At the r2SCAN+rVV10 level, a bilayer of GaSe-type Ga2SSe (S-Ga-Ga-Se from the bottom) on ZrS2 sliding from AbC AbbA to AbC BccB stacking (sites lettered from the bottom, anions in capitals, strained to a common lattice) (remark: not checked against measurements; the shear stress is rough) shows a peak interlayer shear stress (out of AbC AbbA stacking) of 391 MPa.
At the HSE06 level, an O-vacancy defect near the HfO₂(100) (orthorhombic)/SiO₂ (amorphous) interface (5.7 Å into the amorphous SiO2 from interface 1, at a site bonded to 2 Si, Fermi level at the VBM of orthorhombic HfO2, against O2 molecules) (remark: one site in one model; includes a wider rearrangement of the stack; not converged with the cell's size; not checked against measurements) shows a formation energy (q = -1) of 10.98 eV and a formation energy (q = -2) of 15.92 eV.
At the ωB97X-D3(BJ) level, the product complex of the gas-phase ligand exchange Ti(N(CH3)2)4 + AlI3 → Ti(N(CH3)2)3I + Al(N(CH3)2)I2 (singlet) shows a S − S(separated reactants) at 298 K and 1 bar of -241.5 J/(mol K), a N–Al bond length (additional bond between the reactants) of 1.90 Å, a N-Al Mayer bond order (extra bond between the reactants) of 0.73 and an overall charge on the first reactant's atoms by Hirshfeld (stockholder) partitioning of 0.28 e.
At the PBEsol on HSE06 geometries level, a pair made of the hydrogen interstitial and a gallium vacancy defect in GaP (charge -1, spin 1/2, about Cs symmetry, nucleus: P with 4 Ga at 2.36 to 2.38 Å, 3.8 Å from the atom with the most spin) (remark: the isotropic part lacks core polarization; in a test radical the isotropic part was over 25% off the all-electron value) shows an isotropic hfcc a(³¹P) of 28.5 MHz and a ³¹P anisotropic hyperfine coupling constant b (A∥ = a + 2b) of 15.4 MHz.
At the transition-state theory with Eckart tunneling on ωB97M-V//ωB97X-D3(BJ) level, the gas-phase ligand exchange CrO2Cl2 + Al(N(CH3)2)3 → CrO2(N(CH3)2)Cl + Al(N(CH3)2)2Cl (remark: not checked against measurements; part of the path wasn't followed, so the barrier may be higher; overstated, as the saddle lies below the reactants) shows a decadic logarithm of the fraction of reactive collisions in the infinite-pressure limit at 100 °C of -2.9, a decadic logarithm of the fraction of reactive collisions in the infinite-pressure limit at 200 °C of -3.6, a decadic logarithm of the fraction of reactive collisions in the infinite-pressure limit at 300 °C of -4.0 and a decadic logarithm of the fraction of reactive collisions in the infinite-pressure limit at 400 °C of -4.3.
At the r2SCAN + T-matrix and Boltzmann transport level, chromium at the zinc position in OZn (charge +2, 2 unpaired electrons, no free-carrier scattering, averaged over directions) (remark: this method missed its lab check on dopants that give free carriers; the defect's scattering is probably a little low; leaves out scattering by the defect's spin or reorientation) shows a threshold defect concentration (10% decrease in lattice thermal conductivity κ_lat, 300 K) of 3e+19 cm^-3 and a threshold defect concentration (50% decrease in lattice thermal conductivity κ_lat, 300 K) of 4.3e+20 cm^-3.
At the HISS level, In substituting for Al near the a-Al₂O₃/a-InGa₃Zn₂O₈ interface (1.4 Å into the amorphous Al2O3 from interface 1, at a site bonded to 4 O, Fermi level at the VBM of amorphous InGa3Zn2O8, against tetragonal In and fcc Al) (remark: one site in one model; a hybrid's energy for a metal is a doubtful reference; not checked against measurements) shows a formation energy (q = 0) of 3.87 eV.
According to rev-vdW-DF2, an ordered monolayer of the thiol C6H5F9S (R-SH → RS* + ½ H2, R = 1H,1H,2H,2H-perfluorohexyl) on bare NiAl(110) (2.47 molecules per nm², 2 per cell) (remark: this kind of calculation missed its lab check; such changes were mostly too negative) has a work function change upon coating of -0.09 eV.
At the HSE06 level, scandium-doped wurtzite Zn₀.₆₇Mg₀.₃₃O (8.33% of the cation sites) with 4.17% compensating cation vacancies (stress-free, one quasi-random Zn26Mg16Sc4O48 cell) (remark: not checked against measurements) shows an open-circuit LA velocity along c, v_L^D of 6.21 km/s.
At the PBEsol on HSE06 geometries level, a pair made of nitrogen at the oxygen position and magnesium at the gallium position in β-Ga₂O₃ (charge +3, spin 1/2, on the O site with 3 Ga at a mean 1.91 Å and the Ga site with 6 O at a mean 2.00 Å, about C1 symmetry, nucleus: Ga with 4 O at 1.77 to 1.98 Å, 2.58 Å from the atom with the most spin) (remark: the isotropic part lacks core polarization) shows a ⁶⁹Ga isotropic hyperfine coupling of 108 MHz and an axial hyperfine coupling constant b of ⁶⁹Ga (with A∥ = a + 2b) of 8.65 MHz.
At the HISS level, a pair made of magnesium at the gallium position and lithium at the gallium position in GaN (net spin 2 μB at charge +1 and 1 μB at charge 0) (remark: the same atoms are lower as another defect; this method missed its lab check) shows a donor level (+1/0) above E_v of 0.92 eV and a donor level (+1/0) below E_c of 3.14 eV.
According to r2SCAN on HSE06 geometries, rhodium at the aluminum position in sapphire (Al₂O₃) (charge +2, spin 1, about C1 symmetry, nucleus: Rh with 6 O at 1.84 to 1.98 Å, part of the defect and with the most spin) (remark: transition-metal guests' couplings missed their lab check; the orbital term is left out, and may be large) has a Fermi contact hyperfine coupling of ¹⁰³Rh of 33.1 MHz and an anisotropic ¹⁰³Rh hyperfine constant b (A∥ = a + 2b) of -9.33 MHz.
According to r2SCAN, the 36 Zn atoms in amorphous Ga-Zn-O with Ga:Zn = 1:1 (defect-free, quenched sample 8) (remark: such values missed their lab check; a learned potential made the glass) has an overall mean magnitude of the ⁶⁷Zn NMR quadrupolar coupling C_Q of 21.2 MHz, a mean absolute ⁶⁷Zn C_Q of the 29 ZnO4 sites of 21.3 MHz and a mean absolute ⁶⁷Zn C_Q of the 7 ZnO5 sites of 20.8 MHz.
According to HSE06, the nitrogen interstitial in bixbyite In₂O₃ (net spin 2 μB at charge +1 and 1 μB at charge 0) (remark: the host also self-traps holes; from an extrapolated curve; such barriers missed their lab check, and real ones can be far lower) has an E_b (Marcus), hole capture, q = 0 of 0.21 eV.
At the r2SCAN + transition-state theory with a kT/h prefactor level, a Si dangling bond back-bonded to two Si atoms and one O atom near the interface of a Si(001)/SiO₂/Al-doped HfO₂ stack (0.4 Å into the Si from interface 4, the lower (001) face of Si against SiO2, total charge 0, reaction: Si• + H2 → Si-H + H) (remark: one path at one site in one model; the released atom ends up bonded, not free; an end point may not be fully relaxed; more than one step, with one saddle converged; the path dips below its start; the reactants have a lower arrangement; the same calculation in HSE06 missed its lab check) shows a log10 of the zero-point-energy-corrected forward reaction frequency in Hz (s⁻¹) at 125 °C of 5.1 and a log10 of the zero-point-energy-corrected forward reaction frequency in Hz (s⁻¹) at 400 °C of 8.5.
According to r2SCAN+rVV10, perovskite SrZrO₃ with Sr partly replaced by 1 Bi and 1 K in 8 formula units (lowest arrangement found, stress-free, space group P1, pseudocubic axes a ≤ b ≤ c) (remark: not checked against measurements; functionals give different space groups) has a lattice constant a of 4.095 Å, a lattice parameter b of 4.106 Å, a c lattice parameter of 4.109 Å, a volume per formula unit of 69.08 Å3, an average inter-octahedral bond angle at the shared anions of 155.8 ° and a largest departure of a unit-cell angle from 90° of 0.6 °.
According to HSE06 on r2SCAN+rVV10 geometries, a free-standing (010) film of 6 cation layers cut from polar orthorhombic (Pmn21) HfO2 (indexed on a 3.4 × 5.1 × 3.8 Å cell, with 2 H2O taken up on each face per 26 Å² cell) (remark: not checked against measurements; sensitive to the arrangement of H; the k-mesh can miss a band edge) has an ionization energy averaged over both surfaces of 7.24 eV, a depth of the conduction band minimum below the vacuum level, averaged over both faces of 1.23 eV and a calculated bandgap energy (counting any surface states) of 6.0 eV.
According to rev-vdW-DF2, the reaction AlH(N(CH3)3)* → Al(N(CH3)3)* + H* on Al/Cu-terminated η2-CuAl(001) (axes b < c < a) (remark: this method puts whole depositions too far uphill) has a surface reaction energy ΔE, each adsorbate in its own cell of 0.18 eV.
At the rev-vdW-DF2//r2SCAN+rVV10 level, the reaction O-Ti(C5H5)(NMe2)2* + NH3 → O-Ti(C5H5)(NH2)(NMe2)* + HNMe2 (co-reactant's ligand exchange; following O-H* + TiCp(NMe2)3 → O-Ti(C5H5)(NMe2)2* + HNMe2; the grafted Ti is bonded to one O of the surface) on (101) face of α-cristobalite (SiO₂) bearing 4.9 single silanols (≡Si–OH) per square nanometre (1.63 nm² cell) (remark: r2SCAN+rVV10 missed its lab check on barriers; a higher saddle may lie on the way) shows an energy barrier relative to the adsorbed reactants of 0.93 eV, a transition-state energy relative to the separated reactants of 0.21 eV, a reverse activation barrier from an intermediate of 0.34 eV and an overall energy barrier including desorption (largest rise from any state to a subsequent one) of 0.96 eV.
At the rev-vdW-DF2 level, solid Hf2(C6H15NSi)2(NMe2)4 (C6H15NSi has SMILES CC[Si]([N-2])(CC)CC) (molecular crystal, space group P21/c, 2 formula units per primitive cell, hypothetical packing copied from the Ti analogue) (remark: this method missed its lab check on differences between like compounds; melting and decomposition are ignored; this method overstates metal-organics' vapor pressures, on average over tenfold; this functional's sublimation energies depend on the pseudopotentials) shows a log₁₀(P_sat/Pa) at 25 °C of -6.5, a log₁₀(P_sat/Pa) at 125 °C of 0.2, a log₁₀(P_sat/Pa) at 175 °C of 2.4, a log₁₀(P_sat/Pa) at 225 °C of 4.2 and a sublimation point at 1 Torr of 441 K.
At the r2SCAN level, a Zn atom (bonded to 4 O at 1.89 to 2.01 Å) (the higher in coupling of 2 such) in amorphous Ga-Zn-O with Ga:Zn = 5:1 (defect-free, quenched sample 5) (remark: such values missed their lab check; a learned potential made the glass) shows a ⁶⁷Zn quadrupolar coupling constant C_Q of -12.7 MHz and an asymmetry parameter of the nuclear quadrupole interaction of 0.61.
At the HSE06 on r2SCAN geometries level, an O atom (neighbours Zn at 2.00 Å (which has 3 O), In at 2.11 Å (6 O), In at 2.20 Å (6 O), Zn at 2.38 Å (4 O); 2.7 Å from the defect) at an O vacancy holding two H (charge 0; as two H on metals; the missing O was bonded to 2 In and 2 Zn; nearest metals In at 2.1 Å, Zn at 2.2 Å, Zn at 2.4 Å, In at 2.8 Å and Zn at 3.0 Å) in amorphous In-Zn-O with In:Zn = 1:2 (remark: such values missed their lab check; a learned potential made the glass; includes a lasting rearrangement of the glass) shows a ¹⁷O quadrupole coupling constant (C_Q) of -2.49 MHz and an asymmetry parameter of the nuclear quadrupole interaction of 0.76.
According to rev-vdW-DF2, CH3C(CH3)OH adsorbed on Pt(111) (remark: this method missed its lab check) has an E_form (ref. CH₄(g), H₂O(g), H₂(g)) of 1.60 eV.
At the transition-state theory on RPBE level, a single W adatom on Al(111) under 1.5% of biaxial tension (remark: not checked against measurements; the prefactor is assumed, and may be tenfold off) shows a site-to-site jump frequency per path along the easiest direction at 25 °C of 22000 s⁻¹, a site-to-site jump frequency per path along the easiest direction at 100 °C of 1.4e+06 s⁻¹, a site-to-site jump frequency per path along the easiest direction at 250 °C of 1.7e+08 s⁻¹ and a site-to-site jump frequency per path along the easiest direction at 400 °C of 2.5e+09 s⁻¹.